With r2SCAN+rVV10, we obtain for rhombohedral RbNbBr$_{6}$ (R$\bar{3}$, No. 148) a magnetic moment of 0.00 Bohr magnetons per atom.
With DFT (r2SCAN), we obtain for cubic NiCuZnGa (F$\bar{4}$3m, No. 216) a magnetic moment of 0.00 Bohr magnetons per atom.
Calculations on Li3Be2B (R-3m) with DFT (r2SCAN) yield a magnetic moment of 0.00 Bohr magnetons per atom.
With HSEsol, we obtain for tetragonal BaMg$_{5}$Sb$_{4}$ (I$\bar{4}$m2, No. 119) a magnetic moment of 0.00 Bohr magnetons per atom.
Calculations on VCrB4 (R3m) with DFT (r2SCAN) yield a magnetic moment of 0.00 Bohr magnetons per atom.
Calculations on monoclinic C$_{3}$S$_{2}$Cl$_{4}$ (P2$_{1}$/m, No. 11) with r2SCAN+D4 yield a magnetic moment of 0.00 Bohr magnetons per atom.
Calculations on monoclinic TaTeSe (C2/m, No. 12) with r2SCAN+D4 yield a magnetic moment of 0.00 Bohr magnetons per atom.
With r2SCAN+rVV10, we obtain for CsCoSe2 (Immm) a magnetic moment of 0.00 Bohr magnetons per atom.
With r2SCAN+U, we obtain for NaLa2FeO6 (R-3) a magnetic moment of 0.00 Bohr magnetons per atom.
With DFT (r2SCAN), we obtain for tetragonal Li$_{2}$YScO$_{4}$ (P4$_{1}$22, No. 91) a magnetic moment of 0.00 Bohr magnetons per atom.
With DFT (r2SCAN), we obtain for rhombohedral MnPtO$_{3}$ (R$\bar{3}$, No. 148) a magnetic moment of 0.00 Bohr magnetons per atom.
Calculations on CsSi2BO6 (P1) with DFT (r2SCAN) yield a magnetic moment of 0.00 Bohr magnetons per atom.
Calculations on hexagonal La$_{2}$Y$_{3}$Sb$_{3}$As (P6$_{3}$/mcm, No. 193) with DFT (r2SCAN) yield a magnetic moment of 0.00 Bohr magnetons per atom.
Calculations on tetragonal Eu$_{2}$GaO$_{4}$ (I4/mmm, No. 139) with DFT (r2SCAN) yield a magnetic moment of 1.86 Bohr magnetons per atom.
Calculations on hexagonal Nb$_{3}$Mo$_{4}$N$_{5}$ (P$\bar{6}$m2, No. 187) with DFT (r2SCAN) yield a magnetic moment of 0.00 Bohr magnetons per atom.
Calculations on orthorhombic Mn$_{4}$FeSb$_{5}$ (Cmcm, No. 63) with DFT (PBE) yield a magnetic moment of 0.95 Bohr magnetons per atom.
Calculations on tetragonal Li$_{6}$Cd$_{5}$Se$_{6}$S$_{2}$ (P$\bar{4}$m2, No. 115) with DFT (r2SCAN) yield a magnetic moment of 0.00 Bohr magnetons per atom.
With DFT (PBE), we obtain for ThSiO4 (I41/amd) a magnetic moment of 0.00 Bohr magnetons per atom.
With r2SCAN+rVV10, we obtain for cubic Rb$_{2}$CeBr$_{6}$ (Fm$\bar{3}$m, No. 225) a magnetic moment of 0.00 Bohr magnetons per atom.
Calculations on defect chalcopyrite CdIn$_{2}$Te$_{4}$ (I$\bar{4}$, No. 82) with HSE06+D3 yield a magnetic moment of 0.00 Bohr magnetons per atom.
With rev-vdW-DF2, we obtain for orthorhombic PdIF (Pca2$_{1}$, No. 29) a magnetic moment of 0.00 Bohr magnetons per atom.
With rev-vdW-DF2, we obtain for orthorhombic CsSnF$_{3}$ (Cmcm, No. 63) a magnetic moment of 0.00 Bohr magnetons per atom.
With DFT (PBE), we obtain for SmMgPt (P-62m) (remark: 4f moments left out) a magnetic moment of 0.00 Bohr magnetons per atom.
With DFT (r2SCAN), we obtain for tetragonal TmAgF$_{4}$ (P4/nbm, No. 125) (remark: 4f moments left out) a magnetic moment of 0.00 Bohr magnetons per atom.
Calculations on hexagonal ReTc$_{3}$ (P6$_{3}$/mmc, No. 194) with DFT (r2SCAN) yield a magnetic moment of 0.00 Bohr magnetons per atom.
Calculations on monoclinic La$_{2}$HfTiO$_{6}$ (P2$_{1}$/c, No. 14) with DFT (r2SCAN) yield a magnetic moment of 0.00 Bohr magnetons per atom.
Calculations on tetragonal BaPd$_{4}$Ge$_{4}$ (I422, No. 97) with DFT (r2SCAN) yield a magnetic moment of 0.00 Bohr magnetons per atom.
With DFT (PBE), we obtain for anticotunnite Li$_{2}$S a magnetic moment of 0.00 Bohr magnetons per atom.
Calculations on rhombohedral Mn$_{3}$RhGe$_{4}$ (R3, No. 146) with DFT (r2SCAN) yield a magnetic moment of 1.05 Bohr magnetons per atom.
With DFT (r2SCAN), we obtain for hexagonal YCuGeH (P$\bar{6}$m2, No. 187) a magnetic moment of 0.00 Bohr magnetons per atom.
With r2SCAN+D4, we obtain for rhombohedral PH$_{3}$ (R3m, No. 160) a magnetic moment of 0.00 Bohr magnetons per atom.
With r2SCANh, we obtain for orthorhombic Na$_{2}$HgO$_{2}$ (Fddd, No. 70) a magnetic moment of 0.00 Bohr magnetons per atom.